First-principles data

crystal & symmetry & system & functional & remark & result \\
\hline
HfZrRuCo & F-43m & - & HSE06 & - & lowest ω_opt(Γ) (< 0 if imaginary) 160.7 cm-1 \\
Ba1 O8 Pb2 Ta2 & R3m, no. 160 & - & PBEsol & - & lowest ω_opt(Γ) (< 0 if imaginary) -54.98 cm-1; relative permittivity ε_r (electronic contribution, averaged over directions) 4.601; directionally averaged long-wavelength refractive index 2.145; birefringence Δn (n_e − n_o) 0.010 \\
Ba2ScN4 & I4/mmm & - & SevenNet-l3i5 (machine-learned potential) & - & lowest ω_opt(Γ) (< 0 if imaginary) 68.91 cm-1 \\
C2 Hf3 Pb1 & P6_3/mmc, no. 194 & - & PET-MAD-S 1.6 (machine-learned potential) & - & lowest ω_opt(Γ) (< 0 if imaginary) 37.51 cm-1 \\
Cu1 Gd2 Zn2 & C2/m, no. 12 & - & PET-OMat-S (machine-learned potential) & - & lowest ω_opt(Γ) (< 0 if imaginary) 45.68 cm-1 \\
Fe1 Ga1 Ni1 Ti1 & F-43m, no. 216 & - & PBEsol & not the ground state & lowest ω_opt(Γ) (< 0 if imaginary) 212.5 cm-1 \\
C14H30Cl2N4O8 & P1 & at 2 GPa & PET-MAD-S 1.6+D3(BJ) (machine-learned potential) & - & lowest ω_opt(Γ) (< 0 if imaginary) 38.08 cm-1 \\
Be2 S5 Zn3 & R3m, no. 160 & - & PET-MAD-S 1.6+D3(BJ) (machine-learned potential) & - & lowest ω_opt(Γ) (< 0 if imaginary) 56.75 cm-1 \\
Cu2 In1 Sb1 & P2_1/m, no. 11 & - & PET-OMat-S (machine-learned potential) & - & lowest ω_opt(Γ) (< 0 if imaginary) 54.97 cm-1 \\
Mo4 Ta2 Ti1 & C2/m, no. 12 & - & PET-OMAD-S (machine-learned potential) & - & lowest ω_opt(Γ) (< 0 if imaginary) 109.2 cm-1 \\
PbTiH4 & R-3m & - & PBEsol & - & lowest ω_opt(Γ) (< 0 if imaginary) -359.1 cm-1 \\
Zr2VMnGe2 & P-4m2 & - & PBEsol & doubtful & lowest ω_opt(Γ) (< 0 if imaginary) 88.52 cm-1 \\
As1 H1 In1 Na1 & P6_3mc, no. 186 & - & LDA & - & lowest ω_opt(Γ) (< 0 if imaginary) 43.64 cm-1 \\
Ag2 Cu1 O2 Se2 Sr2 & I4/mmm, no. 139 & - & MACE-MPA-0 (machine-learned potential) & - & lowest ω_opt(Γ) (< 0 if imaginary) 48.26 cm-1 \\
ScIn2Ga2N5 & Imm2 & - & PBEsol & - & lowest ω_opt(Γ) (< 0 if imaginary) 78.84 cm-1 \\
double perovskite Ba2MnWO6 & Fm-3m & - & PBEsol & not the ground state; doubtful & lowest ω_opt(Γ) (< 0 if imaginary) 55.14 cm-1 \\
Ba1 Ca1 Mg4 Sb4 & Cmmm, no. 65 & - & PET-OMAD-S (machine-learned potential) & - & lowest ω_opt(Γ) (< 0 if imaginary) -38.47 cm-1 \\
Ag3 Br1 I2 & Imm2, no. 44 & - & PBEsol & - & lowest ω_opt(Γ) (< 0 if imaginary) 22.05 cm-1 \\
Fe3 Ta2 Zr1 & P4/mmm, no. 123 & - & PBEsol & - & lowest ω_opt(Γ) (< 0 if imaginary) 69.21 cm-1 \\
LuTi3N4 & P63/mmc & - & r2SCAN & - & lowest ω_opt(Γ) (< 0 if imaginary) 68.89 cm-1 \\
Hg2 Mg1 Mn2 Te5 & Cm, no. 8 & - & PET-OMat-S (machine-learned potential) & - & lowest ω_opt(Γ) (< 0 if imaginary) 22.25 cm-1 \\
NaLiNb2S4 & P-3m1 & - & r2SCAN+D3(BJ) & - & lowest ω_opt(Γ) (< 0 if imaginary) 61.42 cm-1; relative permittivity ε_r (electronic contribution, averaged over directions) 11.04; directionally averaged long-wavelength refractive index 3.323 \\
Ba3 Ca2 Nb4 O15 & P3m1, no. 156 & - & SevenNet-0+D3(BJ) (machine-learned potential) & - & lowest ω_opt(Γ) (< 0 if imaginary) -178.7 cm-1 \\
B1 Co3 Sr1 & Imma, no. 74 & - & PBEsol & - & lowest ω_opt(Γ) (< 0 if imaginary) 83.28 cm-1 \\
Ge1 N4 Sc2 Zn1 & I-42m, no. 121 & - & PET-OMat-S (machine-learned potential) & - & lowest ω_opt(Γ) (< 0 if imaginary) 154.1 cm-1 \\
Ag1 Al1 Ba2 O4 & P4/mmm, no. 123 & - & PBEsol & - & lowest ω_opt(Γ) (< 0 if imaginary) 97.21 cm-1; relative permittivity ε_r (electronic contribution, averaged over directions) 5.193; directionally averaged long-wavelength refractive index 2.279; birefringence Δn (n_e − n_o) 0.164 \\
Ga1 Pd1 Pr1 Pt1 & P6_3mc, no. 186 & - & PET-OMat-S (machine-learned potential) & - & lowest ω_opt(Γ) (< 0 if imaginary) 50.42 cm-1 \\
KLuTe2 & P63/mmc & - & BEEF-vdW & - & lowest ω_opt(Γ) (< 0 if imaginary) 21.55 cm-1 \\
Ni5 Ti1 & C2/m, no. 12 & - & PBEsol & - & lowest ω_opt(Γ) (< 0 if imaginary) 175.2 cm-1 \\
O4 Ta1 V1 & Pmc2_1, no. 26 & - & r2SCAN & - & lowest ω_opt(Γ) (< 0 if imaginary) 30.30 cm-1 \\
Cs1 H4 Rb1 Sr1 & Cmcm, no. 63 & - & PBEsol & - & lowest ω_opt(Γ) (< 0 if imaginary) -102.1 cm-1 \\
Cu2 Mg1 S4 Si1 & I-42m, no. 121 & - & N12 & - & lowest ω_opt(Γ) (< 0 if imaginary) 93.54 cm-1; relative permittivity ε_r (electronic contribution, averaged over directions) 5.915; directionally averaged long-wavelength refractive index 2.432; birefringence Δn (n_e − n_o) 0.090 \\